DFT results

bare α-Al2O3(1-102), recoil ejection of Al from the surface, kick along the outward normal to the Al atom, which has 5 Al-O bonds to the surface and lies 0.41 Å below the highest atom, 1.22 nm² cell at 0 K | r2SCAN molecular dynamics (remark: not checked against measurements; from the kinematics of one elastic head-on hit from behind, so not a sputtering threshold) | lowest helium ion kinetic energy that can impart the threshold recoil 43.5 eV | lowest neon ion kinetic energy that can impart the threshold recoil 20.0 eV | lowest argon ion kinetic energy that can impart the threshold recoil 20.4 eV | lowest krypton ion kinetic energy that can impart the threshold recoil 26.6 eV | lowest xenon ion kinetic energy that can impart the threshold recoil 34.6 eV | lowest primary electron energy able to impart the threshold recoil 201 keV
rearranged form of α-cristobalite SiO2(101) with NH2, recoil ejection of H from the surface, momentum imparted along the outward normal to the topmost atom, H, held to the surface by 1 H-N bond, 1.63 nm² surface cell at 0 K | r2SCAN molecular dynamics (remark: not checked against measurements; from the kinematics of one elastic head-on hit from behind, so not a sputtering threshold) | lowest helium ion kinetic energy that can impart the threshold recoil 8.29 eV | lowest neon ion kinetic energy that can impart the threshold recoil 29.4 eV | lowest argon ion kinetic energy that can impart the threshold recoil 55.5 eV | lowest krypton ion kinetic energy that can impart the threshold recoil 113 eV | lowest xenon ion kinetic energy that can impart the threshold recoil 176 eV | lowest primary electron energy able to impart the threshold recoil 2.44 keV
Si(111), with one H on each top Si atom, then modified (H replaced by F: 5.2 per nm²), recoil ejection of F from the surface, kick along the outward normal to the F atom, which has 1 F-Si bond to the surface and is outermost, 1.15 nm² cell at 0 K | r2SCAN molecular dynamics (remark: this method missed its lab check on differences between elements' cohesive energies; from the kinematics of one elastic head-on hit from behind, so not a sputtering threshold) | lowest helium ion kinetic energy that can impart the threshold recoil 11.5 eV | lowest neon ion kinetic energy that can impart the threshold recoil 6.59 eV | lowest argon ion kinetic energy that can impart the threshold recoil 7.54 eV | lowest krypton ion kinetic energy that can impart the threshold recoil 10.9 eV | lowest xenon ion kinetic energy that can impart the threshold recoil 14.9 eV | lowest primary electron energy able to impart the threshold recoil 54.2 keV
initially bare TiN(100), then modified (added F: 5.6 per nm²), recoil ejection of F from the surface, kick along the outward normal to the F atom, which has 1 F-Ti bond to the surface and is outermost, 0.71 nm² cell at 0 K | r2SCAN molecular dynamics (remark: not checked against measurements; the fragment may still share charge with the slab where its flight was stopped; from the kinematics of one elastic head-on hit from behind, so not a sputtering threshold) | lowest helium ion kinetic energy that can impart the threshold recoil 11.0 eV | lowest neon ion kinetic energy that can impart the threshold recoil 6.35 eV | lowest argon ion kinetic energy that can impart the threshold recoil 7.26 eV | lowest krypton ion kinetic energy that can impart the threshold recoil 10.5 eV | lowest xenon ion kinetic energy that can impart the threshold recoil 14.4 eV | lowest primary electron energy able to impart the threshold recoil 52.3 keV
bare W(110), recoil ejection of W from the surface, kick along the outward normal to the W atom, which has 10 W-W bonds to the surface and is outermost, 0.85 nm² cell at 0 K | r2SCAN molecular dynamics (remark: this method missed its lab check on differences between elements' cohesive energies; the free atom's calculated spin isn't the real one's; from the kinematics of one elastic head-on hit from behind, so not a sputtering threshold) | lowest helium ion kinetic energy that can impart the threshold recoil 128 eV | lowest neon ion kinetic energy that can impart the threshold recoil 29.9 eV | lowest argon ion kinetic energy that can impart the threshold recoil 18.2 eV | lowest krypton ion kinetic energy that can impart the threshold recoil 12.4 eV | lowest xenon ion kinetic energy that can impart the threshold recoil 11.0 eV | lowest primary electron energy able to impart the threshold recoil 572 keV
rearranged form of fluorinated β-Ga2O3(010), with terminal F and bridging F, recoil ejection of F from the surface, momentum imparted along the outward normal to the topmost atom, F, held to the surface by 1 F-Ga bond, 1.37 nm² surface cell at 0 K | r2SCAN molecular dynamics (remark: not checked against measurements; from the kinematics of one elastic head-on hit from behind, so not a sputtering threshold) | lowest helium ion kinetic energy that can impart the threshold recoil 9.72 eV | lowest neon ion kinetic energy that can impart the threshold recoil 5.59 eV | lowest argon ion kinetic energy that can impart the threshold recoil 6.39 eV | lowest krypton ion kinetic energy that can impart the threshold recoil 9.27 eV | lowest xenon ion kinetic energy that can impart the threshold recoil 12.6 eV | lowest primary electron energy able to impart the threshold recoil 46.3 keV
Si0.5Ge0.5(100)-(2×1), with one H on each dimer atom, then modified (H replaced by F: 3.3 per nm²), recoil ejection of F from the surface, momentum imparted along the outward normal to the topmost atom, F, held to the surface by 1 F-Si bond, 1.22 nm² surface cell at 0 K | r2SCAN molecular dynamics (remark: not checked against measurements; from the kinematics of one elastic head-on hit from behind, so not a sputtering threshold) | lowest helium ion kinetic energy that can impart the threshold recoil 11.6 eV | lowest neon ion kinetic energy that can impart the threshold recoil 6.69 eV | lowest argon ion kinetic energy that can impart the threshold recoil 7.65 eV | lowest krypton ion kinetic energy that can impart the threshold recoil 11.1 eV | lowest xenon ion kinetic energy that can impart the threshold recoil 15.1 eV | lowest primary electron energy able to impart the threshold recoil 54.9 keV